DFT results

Formula & Symmetry & System & Method & Remark & Average distance from each atom to its closest neighbor [Å] & Film thickness t from the outermost nuclear positions [Å] & Minimum interatomic distance [Å] \\
\hline
Fe2GaAs & P21 & (100) surface, 4.5 Å film & DFT-LDA & doubtful & 2.272 & 3.134 & 2.228 \\